Calculated properties

O₂Si (space group Fd-3m); DFT-r2SCAN; electron density-of-states effective mass 0.61 m0; m*e along the lightest axis 0.61 m0; heaviest principal electron mass 0.61 m0; energy separation to the next conduction band at the CBM 3.66 eV; m*_DOS,h 11.08 m0; effective hole mass mh* along the direction of smallest mass 1.79 m0 [lab value: O2Si (amorphous): electron mass 0.5 m_e (film, tunnelling effective mass, thermally grown thin oxide, Fowler-Nordheim tunnelling)]
CaSnP2Se6 (space group P21); DFT-r2SCAN; volume per atom 25.9 Å³/atom
NbO₁₅P₅ (space group C2); DFT-r2SCAN; volume per atom 13.9 Å³/atom
Mn2PbAs2 (space group P-3m1); r²SCAN+rVV10; electron band mass 0.47 m0